{"compound": "Cu₂BaGeS₄", "space_group": "No. 152", "system": "missing S atom (v_S), Wyckoff position 6c at (0.05, 0.53, 0.05)", "method": "DD-RSH-CAM", "remark": "further charges may be stable", "(2+/1+) defect level above the top of the valence band [eV]": 0.19, "(2+/1+) defect level below the bottom of the conduction band [eV]": 2.88, "(1+/0) defect level above the top of the valence band [eV]": 0.57, "(1+/0) defect level below the bottom of the conduction band [eV]": 2.49}
{"compound": "α-bismuth niobate", "system": "(010) face, terminated by a half-occupied layer of Bi over O", "method": "DFT (r2SCAN)", "surface energy per unit area [J/m^2]": 0.69}